Si self-diffusion along the Σ5 (310)[001] symmetric tilt grain boundary in diamond-cubic Si, charge state q = 0 | DFT-PBEsol (remark: not checked against measurements; a lower path may exist) | migration barrier of the Si vacancy (along [1-30]) 1.41 eV | migration barrier of the Si self-interstitial (along [001]) 0.64 eV | migration barrier of the Si self-interstitial (along [1-30]) 0.34 eV